Within GGA-PBEsol, lutetium-doped ZrO2 in the polar Pca2_1 phase, Lu on 6.25% of cation sites with compensating V_O on 1.56% of O sites (clamped to the polar phase's (111) plane at +2% biaxial strain, in its own lowest orientation, one quasi-random Zr30Lu2O63 cell) (remark: not checked against measurements) is found to have an energy relative to the polar o-phase (Pca2_1) film of 0.0 meV per formula unit.
Within r2SCAN+rVV10, rocksalt-structured AlN with 12.5% of its cation sites taken by Mg and 12.5% by Ge (stress-free, one quasi-random Al36Mg6Ge6N48 cell) is found to have a cell volume per cation of 17.00 Å3.
Within r2SCAN+rVV10, the reaction O-Sn(OMe)3* + H2O → O-Sn(OH)(OMe)2* + MeOH (co-reactant's ligand exchange; following O-H* + Sn(OMe)4 → O-Sn(OMe)3* + MeOH; the grafted Sn is bonded to two O and one OH of the surface) on β-phase Ga2O3(010) surface after hydroxylation, with areal densities of 5.8 nm⁻² for terminal OH and 5.8 nm⁻² for bridging OH (1.37 nm² cell) (remark: this method missed its lab check on barriers) is found to have an Ea from the adsorbed state of 1.06 eV, an ETS relative to separated reactants of 0.34 eV and a backward barrier from the adsorbed products of 0.76 eV.
Within r2SCAN meta-GGA, C on O's site next to N on O's site in monoclinic ZrO2 (space group P21/c) (charge +2, at a 3-fold site of O, C1 symmetry, local vibrational mode: the only one, mainly a stretch of N-C) (remark: its lab check passed, but had no case like this) is found to have a harmonic wavenumber of 1741 cm^-1, a harmonic frequency ω with nitrogen-15 substituted for the defect's nitrogen-14 atom of 1714 cm^-1 and a harmonic LVM frequency (defect carbon as ¹³C instead of ¹²C) of 1704 cm^-1.
Within r2SCAN molecular dynamics, one impact of a neutral 25 eV F atom on fluorinated monoclinic HfO2(-111), with 18.3 F per nm² (incident along the normal, aimed at a point 0.1 Å from the highest Hf atom, on a line that passes 0.54 Å from F 1.8 Å above the top and 0.10 Å from Hf at the top, slab at 0 K, depths below the host's highest atom, negative above it) (remark: one trajectory, not a mean) is found to have a projectile depth at 25.7 fs of -1.82 angstrom, a projectile depth at 33.2 fs of -1.46 angstrom, a projectile depth at 56.8 fs of -1.20 angstrom, a projectile depth at 114.6 fs of -1.42 angstrom, a projectile depth at 142.3 fs of -1.40 angstrom and a projectile depth at 225.9 fs of -1.73 angstrom.
Within r2SCAN+rVV10, Hf0.5Zr0.5O2:(La,F) in the polar Pca2₁ phase, 3.12% cation-site La and 1.56% anion-site F (stress-free, one quasi-random Zr16Hf15LaO63F cell, uniform polarization reversal through the tetragonal structure) is found to have a mean anion displacement between the two polarization states, relative to the cations of 0.566 angstrom and an effective charge of an anion over its travel of -1.92 e.
gaseous N2O (name: nitrous oxide) was studied in G0W0@ωB97X-D3(BJ)//ωB97X-D3(BJ) (remark: not checked against measurements), where its binding energy of occupied level 4, counted from the highest, with levels of like energy grouped equals 20.2 eV, its binding energy of occupied level 5, counted from the highest, with levels of like energy grouped equals 33.4 eV and its binding energy of occupied level 6, counted from the highest, with levels of like energy grouped equals 38.3 eV.
Within PBEsol + Landauer transport, the CsCl-type IrAl(110) / one sheet of graphene / CsCl-type IrAl(110) junction (listed from the bottom up, matched at 4:10:4 surface cells, strained by up to 1.4%, each crystal's close-packed rows turned from the last one's by 6° then 6°, taking the sheet's zigzag rows) (remark: the same calculation in r2SCAN missed its lab check on sharp joins of pure metals; an idealized interface) is found to have an AR of 138 fΩ m², a mean electron reflectivity of 97.7 % and a Landauer conductance per unit cross-sectional area of 0.007073 ×10¹⁵ S/m².
Within DD-PBE0 on HSE06 geometries, the aluminum-hafnium pair (Al_{Si}–Hf_{Si}) in alpha-quartz SiO2 (space group P3_221, trigonal) (charge 0, spin 1/2, about C1 symmetry, nucleus: Hf with 4 O at 1.90 to 2.01 Å, part of the defect, 2.01 Å from the atom with the most spin) (remark: HSE06, which gave the structure, may spread the hole too far) is found to have a Voronoi atomic spin population ρ of -0.003 electrons.
the aqueous cleavage of the Ge-O bond of Ge(OH)3-OSiH3 (a cluster model of SiGe's oxide) by HF (1 further explicit water, etchant at 1 mol/L, associative path) was studied in r2SCAN-D4/SMD//B3LYP-D4 (remark: this method missed its lab check), where its effective activation Gibbs energy at 25 °C (maximum rise above the lowest preceding minimum, reactants included) equals 35.2 kJ mol⁻¹ and its log10 k (Eyring, per bond, k in s⁻¹, 25 °C, 1 M etchant) equals 6.6.
Within r2SCAN+rVV10, a neutral O atom on P's site in GaP(001)-2×2:H (one H on each dimer, 1.18 nm² cell) (remark: includes a rearrangement of the surface; the dopant has lost some of that site's bonds) is found to have a mean length of the O atom's bonds to the host (in the top atomic layer (a covered site)) of 2.02 Å, a mean length of the O atom's bonds to the host (in the top atomic layer (a threefold site next to one anion)) of 1.82 Å and a d̄_O-host, fifth atomic layer of 1.96 angstrom.
the I-transfer step from adsorbed BHI2 to the Mo(111) surface, BHI2* → BHI* + I* was studied in harmonic transition-state theory on r2SCAN+rVV10//rev-vdW-DF2 (remark: the same calculation in rev-vdW-DF2 missed its lab check on barriers; the saddle is mainly another motion than the bond's breaking; a reactant or product has no intact minimum; further bonds break past the saddle), where its log10(kf/s⁻¹) at 200 °C equals 12.2, its log10(kf/s⁻¹) at 300 °C equals 12.3, its log10(kf/s⁻¹) at 400 °C equals 12.3 and its base-10 logarithm of the reactive sticking coefficient at 300 °C equals 0.0.
Within optB88-vdW on rev-vdW-DF2 geometries, an ordered monolayer of the alcohol C12H26O (R-OH → RO* + ½ H2, R = dodecyl) on unmodified rhodium (111) (5.36 molecules per nm², 1 per cell) (remark: not checked against measurements) is found to have a SAM formation energy per molecule vs the unfunctionalized surface and gas-phase precursor (negative if exothermic) of -1.58 eV.
A surface Ti atom (bonded to 5 O, and to F of the adsorbate; 1.7 Å below the adsorbate-free surface's top heavy atom; Ti-O 1.75 to 2.14 Å, Ti-adsorbate F 2.03 Å) beside intact adsorbed MoF6 on hydroxylated anatase TiO2(001), with 4.7 terminal OH per nm² (coverage 0.78 per nm²) was studied in r2SCAN ΔSCF on r2SCAN+rVV10 geometries (remark: its lab check passed, but had no case like this; the real surface's full reconstruction is left out; at best metastable, as a reacted form is lower; less sure for a transition metal in a compound), where its Ti 2p3/2 CLS relative to the substrate component equals 0.04 eV, its initial-state term of ΔEB(Ti 2p3/2) relative to the substrate line equals -0.16 eV and its screening component of the substrate-referenced titanium 2p3/2 binding-energy shift equals 0.20 eV.
zinc blende Zn0.67Mg0.33O with In on 8.33% of the cation sites and compensating vacancies on 4.17% of the cation sites (stress-free, one quasi-random Zn26Mg16In4O48 cell) was studied in GGA-PBEsol (remark: not checked against measurements), where its energy relative to the wurtzite phase equals 41.9 meV per formula unit.
the reaction Ir(EtCp)(cod)* + O* → Ir(cyclo[CCH2CH2CHCHCH2CH2CH])(EtCp)* + OH* on Ir(211) (cod: 1,5-cyclooctadiene) was studied in rev-vdW-DF2 (remark: the barrier may be far too high, as the path may not begin at the reactant's lowest pose), where its C–H distance in the transition state, breaking bond equals 1.35 angstrom, its transition-state H–O distance for the bond being formed equals 1.29 angstrom, its magnitude of the imaginary frequency at the transition state in the rigid-slab approximation equals 1475 cm^-1, its Bader charge on the adsorbate in the transition state (net) equals -0.82 e and its zero-point energy contribution to the forward activation barrier equals -0.23 eV.
A surface Ga atom (bonded to 3 N, and to N of the adsorbate; level with the adsorbate-free surface's top heavy atom; Ga-N 1.92 to 1.96 Å, Ga-adsorbate N 1.96 Å) beside intact adsorbed Ti(NMe2)4 on bare, unpassivated (10-10) GaN (coverage 1.01 per nm²) was studied in PBEsol ΔSCF on r2SCAN+rVV10 geometries (remark: its lab check passed, but had no case like this; partly dissociated, with a bond stretched by over 18%; its calibration, in a metal, may not carry over), where its Ga 2p3/2 BE (vs. E_vac of the adsorbate-free surface, one-point calibration to experiment) equals 1121.83 eV.
Within DD-RSH-CAM, a nickel interstitial (Ni_{i}) in monoclinic As2Se3 (space group P2_1/c, monoclinic) (remark: a lower state may be missing; a less sure level; less sure for a partly filled d or f shell; this method missed its lab check) is found to have a (2+/+) charge transition level above the VBM of 1.58 eV and a (2+/+) charge transition level below the CBM of 0.58 eV.
Within RPBE//r2SCAN+rVV10, the reaction CH3* + H* → CH4(g) (recombinative desorption) at facing atoms of two dimer rows (Ge-CH3 and Ge-H) on otherwise clean Si(001)-2×1 (2.36 nm² cell) (remark: not checked against measurements; a bare dimer is flat rather than buckled in some state; a state with two lone dangling bonds may have a lower, spin-polarized form; its electronic state is in doubt) is found to have a reaction energy to the adsorbed products, before desorption of 0.91 eV.
Within r2SCAN meta-GGA, migration of the rhenium interstitial in Nb4N3 (space group I4/mmm, tetragonal) (remark: not checked against measurements; a lower path may be missing) is found to have an Em in the (001) plane of 2.64 eV, a 3D migration barrier of 2.88 eV and a dissolution energy of Re at the rate-limiting saddle point (reference: bulk rhenium) of 9.95 eV.
Within r2SCAN meta-GGA, wurtzite GaN alloyed with Zn and W at 6.25% and 2.08% of the cation sites, respectively (stress-free, one quasi-random Ga44Zn3WN48 cell, uniform polarization reversal through the layered hexagonal structure) (remark: the same calculation in r2SCAN+rVV10 missed its lab check; real films switch at far lower fields) is found to have a forward intrinsic coercive field (maximum-slope estimate from the switching path) of 34.7 MV/cm and a backward-switching intrinsic Ec, from the steepest gradient of the energy–polarization path of 35.2 MV/cm.
The removal of one surface atom as SiI4(g) on Si(111) slab with I surface coverage of 10.4 atoms per square nanometre, built from the bare (2×2) surface with adatoms and rest atoms (1.53 nm² cell) was studied in RPBE//r2SCAN+rVV10 (remark: not checked against measurements; a rebuilt layer, which a real surface needn't reach; an upper bound), where its ΔE_removal at the most favorable site found, with any ligands drawn from the surface equals -0.78 eV.
An O atom (bonded to 2 In, 1 Ga and 1 Zn; 3.15 Å from the defect) at an O vacancy holding one H (charge +1; as H on metal; the missing O was bonded to 2 In and 1 Ga; nearest metals Ga at 1.8 Å, In at 2.2 Å, In at 2.3 Å, In at 3.6 Å and Ga at 3.7 Å) in amorphous mixed oxide of indium, gallium and zinc in the atomic proportions 3:2:1 was studied in LAK on r2SCAN geometries (remark: such values missed their lab check; a learned potential made the glass), where its NQCC C_Q for ¹⁷O equals 2.94 MHz.
W substituting for Al at the Σ5 (310)[001] symmetric tilt grain boundary in θ-CuAl2 (2.2 solute atoms per nm²) was studied in LAK + Landauer transport (remark: the same calculation in r2SCAN missed its lab check on pure metals' clean boundaries; may include another fault beside the boundary; may not be converged), where its ΔRA relative to the clean boundary equals 0.468 fΩ m², its AR equals 0.992 fΩ m², its mean electron reflectivity equals 47.4 % and its Landauer conductance per unit cross-sectional area equals 0.4777 ×10¹⁵ S/m².
the NH3-aided aqueous reaction of water with the SiGe model cluster SiH2(OH)-GeH3 that breaks the Si–Ge bond (3 further explicit waters, etchant at 1 mol/L, associative path) was studied in r2SCAN-D4/SMD//B3LYP-D4 (remark: this method missed its lab check; ωB97M-V's barriers for Ge and SiGe are far above those from measured etch rates), where its effective activation Gibbs energy at 25 °C (maximum rise above the lowest preceding minimum, reactants included) equals 41.0 kJ mol⁻¹ and its log10 k (Eyring, per bond, k in s⁻¹, 25 °C, 1 M etchant) equals 5.6.
A Zn atom (bonded to 4 O; 2.79 Å from the defect) at an O vacancy with one H 3.2 Å away (charge -1; as H on metal; the missing O was bonded to 4 Zn; the metals nearest to the vacant site are Zn at 1.5 Å, Zn at 1.6 Å, Zn at 2.0 Å, Zn at 2.7 Å and Zn at 3.2 Å) in amorphous In-Zn oxide (In:Zn = 1:3) was studied in LAK on r2SCAN geometries (remark: such values missed their lab check; a learned potential made the glass; it may ionize in a larger cell; metals trap two of the electrons, and in HSE06 such forms are almost never as stable as charge +1), where its ⁶⁷Zn quadrupolar coupling constant C_Q equals 28.7 MHz.
Within rev-vdW-DF2 on r2SCAN+rVV10 geometries, the reaction Si-C + CH3OH → Si-OCH3 + H-C of one molecule with one Si-C bond in amorphous SiBCN with 8 at.% H (Si28B24N54C8H10 model) (at one 1.9 Å bond picked as typical, with the attacked Si bonded to 2 N and 2 C, and the leaving C to 2 B and 2 Si at angles of 95°, 115° and 130° to the bond) (remark: barely checked against measurements; the glass is a bond-switching model; other bonds change too; this glass's gap and easiest reactions may be those of defects; probably about 0.2 eV too low, to judge by coupled cluster on molecules; the attacked bond doesn't fully break) is found to have a transition-state energy relative to the gas-phase molecule and pristine glass of 3.15 eV.
The aluminum-vacancy pair (Al_{C}–v_{C}) in cubic diamond (C) (charge -1, spin 1, about D3d symmetry) was studied in HSE06 hybrid DFT, where its total net spin on aluminum atoms equals 0.04 electrons and its total net spin on carbon atoms equals 1.96 electrons.
Within PBEsol on HSE06 geometries, an O vacancy with added 2 H (charge 0; 1.0 Å into the amorphous SiO2 from the interface at the Si face (0001) of 4H-SiC; nearest its centre are H at 0.9 Å, H at 1.0 Å and Si at 1.7 Å) in a stack of 4H-SiC with SiO2 films on its polar faces (remark: atoms' shifts narrowly missed their lab check; one small model of the interface) is found to have an initial-state ΔBE(O 1s) due to the defect (single atom, lower ΔBE of 2 site types 3.1 Å from defect center) of -0.15 eV, an average initial-state O 1s BE shift due to the defect for the 2 atoms in the higher-valued of 2 groups 3.1 Å from its center of 0.04 eV, a defect-induced initial-state C 1s CLS of a single atom at 3.2 Å from the centre of the defect of -0.26 eV, a change in Si 2p binding energy on introducing the defect (initial-state model, 2-atom average at 3.3 Å from the defect centre) of 0.08 eV, a defect-induced initial-state O 1s CLS of a single atom at 3.4 Å from the centre of the defect of -0.04 eV and a change in O 1s binding energy on introducing the defect (initial-state model, 2-atom average at 3.5 Å from the defect centre) of 0.03 eV.
Within ωB97M-V/SMD//B3LYP-D4, the aqueous cleavage of the In-As bond of InCl2(H2O)-AsH2 (a cluster model of InAs) by H3PO4 (3 further explicit waters, etchant at 1 mol/L, a path on which the metal first binds the new group) (remark: this method missed its lab check; includes the metal's uptake of water; the metal may hold too few waters) is found to have a ΔE_elec of Int1 (incoming non-aqua ligand coordinated to the metal, bond not yet cleaved) relative to infinitely separated reactants of -73.4 kJ mol⁻¹ and an electronic energy of TS2 (2 H transfers) relative to the separated reactants of -0.7 kJ mol⁻¹.
A hydroxyl's O at an O vacancy holding two H (charge +2) in amorphous In-Ga-Zn oxide (In:Ga:Zn = 1:1:2) was studied in LAK on r2SCAN geometries (remark: such values missed their lab check; a learned potential made the glass; some sites include a lasting rearrangement of the glass), where its mean magnitude of the ¹⁷O quadrupolar coupling constant C_Q over 8 sites equals 5.74 MHz, its smallest absolute ¹⁷O NQCC (C_Q) of 8 oxygen sites equals 4.22 MHz, its ¹⁷O C_Q magnitude (max of 8 sites) equals 7.05 MHz and its 1σ variation over 8 sites in the unsigned ¹⁷O NMR quadrupolar coupling C_Q equals 1.04 MHz.
interstitial H near the SiO2/Si(110) interface (1.3 Å into the amorphous SiO2 from interface 1, bonded to 2 Si at charge +1, bonded to 1 Si at charge -1) was studied in r2SCAN meta-GGA (remark: one site in one model; shallow levels aren't counted; its rebonding leaves an atom further out short of a bond; its depth differs with its charge), where its q(EF = E_VBM), Si equals 1 e and its stable charge state at the Si CBM equals -1 e.